DFT results

With HSE06, we obtain for the (100) surface of InAl2NP2 (Imm2) (7.5 Å film) a mean nearest-neighbour distance of 2.048 Å, a height difference between the highest and lowest nuclei in the film of 6.294 Å and a smallest interatomic separation of 1.779 Å.
With HSEsol+SOC, we obtain for a (101) film of BaMg (about 12 Å thick, with Sr for the outermost Ba) a calculated Eg of 0.00 eV.
Calculations on cubic Sc5CuS8 (F-43m) with r2SCAN yield a hole conductivity effective mass (directional harmonic mean) of 1.243 m_0.
With PBEsol, we obtain for tetragonal Sm2CrMoO8 (I-4m2) a calculated Eg of 0.00 eV.
Calculations on a sheet of TiSnSe4 (P2/c) (1 layer) with HSE06+D3 yield an ionization energy of 6.29 eV.
With HSE06, we obtain for Sc2CF2 MXene a calculated Eg of 1.91 eV.
Calculations on the (010) surface of Cs2AgNbS4 (Fddd) (17.6 Å film) with r2SCAN yield a γ_surf of 0.23 J m⁻².
Calculations on the neutral palladium vacancy (site 3 of 3) in orthorhombic Pd5CuIn2 (Pbam) (32-atom cell, μi = μi(pure element)) with PET-OMat-S (machine-learned potential) yield a ΔEf of 1.32 eV.
Calculations on the (110) face of monoclinic Y3CoTe (P21/m) (3.5 Å thin film) with PBEsol yield a DOS near EF (about ±0.2 eV) of 1.046 states/eV per atom.
With vdW-DF-cx, we obtain for the (11-20) face of rhombohedral MgHg2ZnTe4 (R3m) (6.8 Å thin film) an ionization energy of 5.20 eV.
With PBEsol, we obtain for the (10-11) surface of Mo6Cr7 (R-3m) (12.3 Å film) a DOS near EF (about ±0.2 eV) of 1.125 states/eV per atom.
Calculations on Co2Ni7 (P-31m) with PBEsol yield a polycrystalline transverse sound velocity of 3.541 km/s and a Debye temperature derived from elastic moduli of 538.6 K.